With HSE06 on r²SCAN+rVV10 geometries, we obtain for the polar Pca2₁ phase of Hf0.5Zr0.5O2 with 6.25 cat.% Gd and compensating vacancies on 1.56% of O sites ((111) film with ε_xx = ε_yy = +2% in the film plane, one Hf15Zr15Gd2O63 SQS supercell, all polar units switched together via the tetragonal phase) (remark: not checked against measurements; the tetragonal structure is distorted) a ΔE_sw (switching barrier) of 35.3 meV per formula unit. Calculations on gaseous WF5(NMe3) (name: pentafluoro(trimethylamine)tungsten) with ωB97M-V//ωB97X-D3(BJ) (remark: not checked against measurements) yield an adiabatic ionisation energy of 7.93 eV. With r²SCAN+rVV10, we obtain for a C atom (in CH3; bonded to 3 H, and to Si of the surface) of reacted InMe3 (split into C2H6FIn (with F from the slab, with no bond to the surface) and CH3 (on Si)) on Si(100)-(2×1), with one F on each dimer atom (coverage 0.85 per nm²) (remark: other products may be lower) a C–H bond length of 1.09 Å, an adsorbate–surface C–Si bond length of 1.88 Å and a vertical offset Δz from the highest non-H atom of the pre-adsorption surface of 0.3 Å. Calculations on a Pt-for-Al substitution (Pt_Al) in aluminum nitride (charge state 0, 3 unpaired spins, defect concentration 1e20 cm⁻³, isotropic average) with HSE06 (partly with r²SCAN force constants) + T-matrix and Boltzmann transport (remark: the same calculation in r2SCAN missed its lab check; leaves out scattering by the defect's spin or reorientation) yield a 300 K lattice thermal conductivity with phonon MFPs boundary-limited to 20 nm of 29.6 W/m·K, a 300 K lattice thermal conductivity with phonon MFPs boundary-limited to 100 nm of 62.8 W/m·K and a 300 K lattice thermal conductivity with phonon MFPs boundary-limited to 1000 nm of 95.0 W/m·K. Calculations on the reaction SiH3(NSi2H6) → SiH3* + NSi2H6* on bare copper(111) (0.88 nm² surface unit cell) with r²SCAN+rVV10 yield a Bader partial charge on the reacting Si atom in the transition-state structure of 1.98 e and a Bader partial charge on the reacting N atom in the transition-state structure of -2.17 e. With rev-vdW-DF2, we obtain for Hacac adsorbed on Co/Si-terminated CoSi(100) (Hacac: acetylacetone (enol)) a change in zero-point vibrational energy (ZPVE) upon adsorption of 0.01 eV, a sum of net atomic Bader charges over the adsorbate of -0.73 e, a ΔΦ (after minus before adsorption) at one adsorbate per 1.17 nm² of -0.62 eV and a highest unscaled harmonic adsorbate frequency ω_max of 3077 cm^-1. Calculations on the initial uptake of tricarbonyl(trimethylenemethane)ruthenium after the inhibitor (dimethylamino)trimethylsilane (100 Pa; a layer with a one-molecule gap in each cell wherever it stays) on bare Ru(0001) versus amorphous Si3N4 with 4.3 F and 4.3 NH per nm² (precursor at 10 Pa) with transition-state theory on rev-vdW-DF2//r²SCAN+rVV10 (no better than guessing on published processes) (remark: this method missed its lab check on sticking probabilities; first steps on ideal surfaces, not a film's selectivity; one patch of a glass that a learned potential made; the slab has a lower form; this approach missed its lab check on selectivity; uptake on Ru(0001) may be too high; uptake on fluorinated Si3N4 may be too low) yield a log10 of the uptake rate on Ru(0001) over that on fluorinated Si3N4 (150 °C) of 15.9. Calculations on an O vacancy near the interface of amorphous SiO2 on amorphous InGaZnO4 (3.1 Å into the amorphous InGaZnO4 from interface 2, at a site bonded to 1 Ga + 1 In + 1 Zn) with HSE (remark: one site in one model) yield a net spin magnetic moment in charge state +2 of 0.00 μB and a closest Zn···In approach across the vacancy at charge state +2 of 3.40 Å. Calculations on the reaction SiH2I2 → SiH2I* + I* at a full inhibitor layer of butanethiol (bound by BuSH → C4H9* + S* + ½ H2; 2.7 per nm²), less one molecule per cell, on bare W(110) (1.48 nm² cell) with r²SCAN+rVV10 (remark: not checked against measurements) yield an energy of the adsorbed products relative to the separated reactants of -3.19 eV. With r²SCAN ΔSCF, we obtain for a Ga atom (with a share of the trapped electrons; neighbours O at 1.87, 1.88 and 1.89 Å; nearest metal In at 2.70 Å; 1.62 Å from the defect) at an O vacancy (charge 0; the missing O was bonded to 2 In and 1 Ga; nearest metals Ga at 1.6 Å, In at 1.8 Å, In at 2.4 Å, Ga at 3.4 Å and In at 3.6 Å) in InGaZnO4 in a low-density amorphous state at 4.75 g/cm³ (remark: not checked against measurements; a learned potential made the glass) a Ga 2p BE shift vs. mean Ga BE of the defect-free film of -0.22 eV. Calculations on the reaction Si-H + H2O → Si-OH + H2 of one molecule with one Si-H bond in amorphous Si44N62H26 (a model of SiN:H at 20 at.% H concentration) (at one 1.48 Å bond picked for a low product, with the attacked Si bonded to 1 H and 3 N, and the leaving H to 1 Si, before the molecule comes) with r²SCAN+rVV10 (remark: the glass is a bond-switching model) yield a Bader effective charge of the Si being attacked of 3.00 e and a Bader charge of the leaving hydrogen of -0.68 e. Calculations on a P-for-B substitution (P_B) in h-boron nitride with HSE (remark: the host's gap may be too narrow) yield a trap level E_t − E_v (2+/+) of 1.34 eV, a trap depth E_c − E_t (2+/+) of 4.17 eV, a trap level E_t − E_v (+/0) of 1.59 eV and a trap depth E_c − E_t (+/0) of 3.92 eV. Calculations on a free-standing (011) film of 8 cation layers cut from polar orthorhombic (Pca21) Hf0.5Zr0.5O2 (polar axis c, Hf and Zr in alternate planes, with 1 H2O taken up on each face per 37 Å² cell) with one-shot HSE06 on r²SCAN+rVV10 orbitals and geometries (remark: the same calculation in r2SCAN+rVV10 missed its lab check; includes the effect of the field from its faces' net charge; it may have no barrier to the lower form; rough, as the bare film leaves this phase; only metastable) yield a reaction energy per H2O taken up by the bare film (negative if exothermic) of -0.895 eV. Calculations on the reaction of HF with Si(OSiH3)(OH)2–OSiH3 (model compound for SiO2) that cleaves the Si–O linkage in aqueous solution (3 additional explicit water molecules, 1 M etchant, associative mechanism) with ωB97M-V/SMD//B3LYP-D4 (remark: this method missed its lab check) yield an E_el(product complex) − E_el(separated reactants) of -50.9 kJ/mol. With r²SCAN ΔSCF on r²SCAN+rVV10 geometries, we obtain for a C atom (bonded to 2 H, and to 3 Ir of the surface) of intact adsorbed CH2 on Ir(111)-(2×2) with 0.25 ML of O in fcc sites (adsorbate coverage of 0.98 per nm²) (remark: partly dissociated, with a bond stretched by over 18%; at best metastable, as a reacted form is lower) a C 1s binding energy (referenced to the Fermi level, calibrated to one measured line) of 284.22 eV. With r²SCAN+rVV10//rev-vdW-DF2, we obtain for the reaction CH2NH* → CH2N* + H* on Co(0001) (remark: not checked against measurements) a reaction energy E_rxn, non-interacting separate adsorbates of -0.39 eV. Calculations on a substitutional Hf impurity (Hf_C) in cubic diamond (carbon) (N↑ − N↓ equivalent to 1 μB at q = +1 and 0 μB at q = 0) with HSE (remark: from an extrapolated curve; such barriers missed their lab check, and real ones can be far lower) yield a classical hole-capture energy barrier from the crossing of the configuration-coordinate curves, initial charge 0 of 0.06 eV. Calculations on the dissociative attachment of a free electron to SiH3Cl (gas phase, products SiH3⁻ and Cl) with ωB97M-V//ωB97X-D3(BJ) (remark: not checked against measurements) yield a thermodynamic threshold energy at 0 K of 3.25 eV. Calculations on Ru on Ta's site in TiTaN2 (I41/amd) (an ordered alloy) with RPBE on r²SCAN geometries (remark: not checked against measurements) yield a Ru impurity formation energy, referenced to bulk Ru and bulk Ta of 2.94 eV. With HISS, we obtain for V_O near the a-Al2O3/a-InGaZnO4 interface (layer: amorphous Al2O3, distance from interface 1: 1.2 Å, bonded atoms: 2 Al + 1 Ga, Fermi level: VBM of a-InGaZnO4, reference: O2 molecules) (remark: one site in one model; includes a wider rearrangement of the stack; not converged with the cell's size; not checked against measurements) a ΔH_f (q = +1) of 2.43 eV and a ΔH_f (q = 0) of 5.37 eV. With r²SCAN+rVV10//rev-vdW-DF2, we obtain for adsorbed SiH3Cl on Si-terminated TaSi2(10-12) (remark: the same calculation in rev-vdW-DF2 missed its lab check) an adsorbate binding energy (negative = attractive) of -1.03 eV and a formation energy referenced to gas-phase SiH4, HCl and H2 of -1.82 eV. With r²SCAN+rVV10, we obtain for a rearranged configuration of clean monoclinic HfO2(001) after HCl adsorption at 8.5 molecules/nm² (surface unit cell of 1.05 nm²) (remark: a rebuilt layer, which a real surface needn't reach) a highest occupied state of the slab's upper half relative to the vacuum level of -8.26 eV and a lowest empty level of the top half of the slab, measured from vacuum of -4.31 eV. With r²SCAN+SOC + Boltzmann transport with a constant mean free path, we obtain for SrHg2 (Imma) (structure optimized with r2SCAN, axes chosen so that c > b > a) (remark: the same calculation in r2SCAN missed its lab check; a component's sign depends on the scattering that is assumed) an ordinary Hall effect (OHE) coefficient in a weak a-axis magnetic field at 295 K (negative for electrons) of -0.024 ×10⁻¹⁰ m³/C, an ordinary R_H (B ∥ b, B → 0, 295 K) of 11.0 ×10⁻¹⁰ m³/C, a R_H (ordinary, B → 0, B ∥ c, T = 295 K, negative if electron-like) of -0.858 ×10⁻¹⁰ m³/C and a direction-averaged ordinary low-field Hall coefficient R_H at 295 K (negative for electrons) of 3.38 ×10⁻¹⁰ m³/C. With r²SCAN ΔSCF on HSE06+D3(BJ) geometries, we obtain for the mean line of the regular W atoms inside the monolayer WSe2 in a stack of a-Al2O3/ML-WSe2 (remark: one small model of the interface) a core-level W 4f7/2 binding energy (from the valence band maximum of monolayer WSe2, calibrated to one measured line) of 31.59 eV.